Computed values

Within LDA, fluorite-type SiO₂ (remark: doubtful: it includes the strain energy of another functional's geometry) is found to have an energy relative to the C2221 phase of 1090 meV per atom.